Q: What does rev-vdW-DF2 give for the band of the O-H stretch of OH bonded to Si (2 modes per cell) at the reacting site after the step Ga-O-H* + HfCl4 → Ga-O-HfCl3* + HCl (earlier: GaMe3 binds at O-H and loses Me as CH4, then H2O replaces the grafted group's Me with OH, releasing CH4 (twice)) on α-cristobalite SiO2(101) with 4.9 single silanols per nm² (1.6 nm² cell) (remark: not checked against measurements; the product may have lower forms)?
A: The absolute IR intensity A per cell (E-field perpendicular to the surface) is 30 km/mol.